[r2SCAN+rVV10] Rb2USnSe4 (space group P2/m): electron density of states mass = 5.4 m_e, effective density of conduction states at 300 K = 3.2e+20 per cm³, distance to the next conduction band of its spin = 0.11 eV, hole mass = 1.9 m_e, hole density of states mass = 4.7 m_e, effective density of valence states at 300 K = 2.5e+20 per cm³